First-principles data

TiWNiCu intermetallic (No. 99), Fe_Cu, 1 in 8 by r2SCAN (remark: doubtful) → net spin magnetic moment per cell 7.202 Bohr magnetons